Computed values

Nb4V2Mo3 (space group P-3m1), (10-10) surface, 7.8 Å film
functional: PBEsol
mean density of states in a window of roughly ±0.2 eV centred on E_F: 1.119 states/eV per atom

Y6BS5(100) slab (space group C2/m, #12), 9.4 Å film
functional: r2SCAN
mean density of states in a window of roughly ±0.2 eV centred on E_F: 0.402 states/eV per atom

Ti7Rh (space group Immm, #71)
functional: HISS
mean density of states in a window of roughly ±0.2 eV centred on E_F: 0.757 states/eV per atom

TiNb2Ru3(11-20) slab (space group P-3m1, #164), 8.8 Å film
functional: r²SCAN+SOC
remark: doubtful
mean density of states in a window of roughly ±0.2 eV centred on E_F: 0.586 states/eV per atom

CaYPt4In2 (space group P-6m2), (11-20) surface, 6.8 Å film
functional: HSE06
remark: doubtful
mean density of states in a window of roughly ±0.2 eV centred on E_F: 0.318 states/eV per atom

TiGaAl(001) slab (space group I4_1/amd, #141), 12.0 Å film
functional: PBEsol
mean density of states in a window of roughly ±0.2 eV centred on E_F: 0.481 states/eV per atom

Co4Ga3Ge(110) slab (space group P4/mmm, #123), 8.0 Å film
functional: HSE06
mean density of states in a window of roughly ±0.2 eV centred on E_F: 0.231 states/eV per atom
degree of spin polarisation around E_F: 7.54 %
max. atomic spin moment m_s: 1.808 Bohr magnetons

CoNiCu (space group P4/nmm, #129)
functional: HSE06
mean density of states in a window of roughly ±0.2 eV centred on E_F: 0.373 states/eV per atom
degree of spin polarisation around E_F: -45.50 %
max. atomic spin moment m_s: 2.066 Bohr magnetons